Calculated properties

InHf2Sb3 (P-4m2) / DFT (r2SCAN) / average Bader volume per Hf atom: 16.1 Å3 / average Bader volume per In atom: 21.7 Å3 / average Bader volume per Sb atom: 29.1 Å3